* cobalt dichloride, 2D slab, uniaxial Δa/a0 = +4% at fixed transverse dimensions, with a the shortest lattice vector: DFT (r2SCAN) ionization potential 7.1 eV
* bismuth sulfide bromide, 2D slab: HSEsol ionization potential 7.1 eV
* HfTe2I2, sheet: DFT (r2SCAN) ionization potential 5.5 eV
* Zr2Hf2Se3S5, 2D slab: DFT-PBE ionization potential 6.0 eV